Computed values

| crystal | symmetry | system | theory | mean density of states in a window of roughly ±0.2 eV centred on E_F [states/eV per atom] |
|---|---|---|---|---|
| Sc4InSiC2 | P-6m2 | on the lattice of Sc4InGeC2 | HSE12s | 0.228 |